Task: estimate the PBE0-D3(BJ) on r2SCAN+rVV10 geometries result for the reaction Si-O + HF → Si-F + H-O of one molecule with one Si-O bond in standard-density a-SiO2 network prepared by the bond-switch technique (averaged over 3 representative bonds) (remark: barely checked against measurements; the glass is a bond-switching model; probably about 0.2 eV too low, to judge by coupled cluster on molecules).
Answer: E_TS (vs. free gas + empty glass) 1.29 eV and ΔE‡ relative to the molecule's lowest minimum beside the bond 1.57 eV